Calculated properties

DFT (r2SCAN) run on K₂CuP in #63, (110) surface finished: surface energy per unit area = 0.41 J m-2
r²SCAN+U run on PbMn₂O₆ in #162, (10-12) surface finished: surface energy per unit area = 1.01 J m-2
r²SCAN+rVV10 run on AgCo(SO₄)₂ in #12, no spin finished: E_f = -1.26 eV atom⁻¹
DFT (r2SCAN) run on MgRhGe₂ in #63, (130) surface finished: surface energy per unit area = 1.02 J m-2